First-principles data

## dissociation of adsorbed HCOOH into adsorbed HCOO and H on Ru(0001) at an EtCp precoverage of 1.3 nm⁻², A = 1.59 nm²
optB88-vdW//rev-vdW-DF2 results
remark: not checked against measurements
reaction energy for separately adsorbed reactants and products: -1.18 eV

## bare Mo(110) surface, reaction Mo(MeCp)(CO)2(NO) → O* + C8H7MoNO2* (Mo(MeCp)(CO)2(NO) = dicarbonyl(methylcyclopentadienyl)(nitrosyl)molybdenum) at a full inhibitor layer of bis(dimethylamino)dimethylsilane (bound by SiMe2(NMe2)2 → SiC6H17N2* + ½ H2; 2.0 per nm²), less one molecule per cell,, supercell area of 1.54 nm²
r²SCAN+rVV10 results
remark: not checked against measurements
reaction energy before product desorption, relative to the separated reactants: -10.74 eV